{"formula": "hydroxylated monoclinic HfO2(-111), with 2.3 terminal OH and 2.3 bridging OH per nm², then modified (added HCl: 0.8 per nm²)", "case": "recoil ejection of Cl from the surface, kick along the outward normal to the Cl atom, which has 1 Cl-Hf bond to the surface and is outermost, 1.31 nm² cell at 0 K", "xc": "PBEsol on r2SCAN geometries", "remark": "not checked against measurements", "energy required to fully detach neutral Cl without re-optimisation of any atomic positions [eV]": 5.61}
{"formula": "clean Al(111) surface after addition of 1.2 Br/nm²", "case": "recoil ejection of Br from the surface, kick along the outward normal to the Br atom, which has 1 Br-Al bond to the surface and is outermost, 0.83 nm² cell at 0 K", "xc": "r2SCAN+rVV10 on r2SCAN geometries", "remark": "the same calculation in r2SCAN missed its lab check on differences between elements' cohesive energies", "energy required to fully detach neutral Br without re-optimisation of any atomic positions [eV]": 3.18}
{"formula": "initially bare Ge(100), with buckled dimers (p(2×2)), then modified (added HBr: 1.6 per nm²)", "case": "recoil ejection of Br from the surface, kick along the outward normal to the Br atom, which has 1 Br-Ge bond to the surface and is outermost, 1.28 nm² cell at 0 K", "xc": "HSE06 on r2SCAN geometries", "remark": "the same calculation in r2SCAN missed its lab check on differences between elements' cohesive energies", "energy required to fully detach neutral Br without re-optimisation of any atomic positions [eV]": 3.23}
{"formula": "(100) silicon substrate, originally bare with buckled dimers in a p(2×2) pattern, that has taken up 1.7 × 10¹⁴ HCl/cm²", "case": "recoil ejection of H from the surface, kick along the outward normal to the H atom, which has 1 H-Si bond to the surface and lies 0.51 Å below the highest atom, 1.18 nm² cell at 0 K", "xc": "r2SCAN+rVV10 on r2SCAN geometries", "remark": "the same calculation in r2SCAN missed its lab check on differences between elements' cohesive energies", "energy required to fully detach neutral H without re-optimisation of any atomic positions [eV]": 3.52}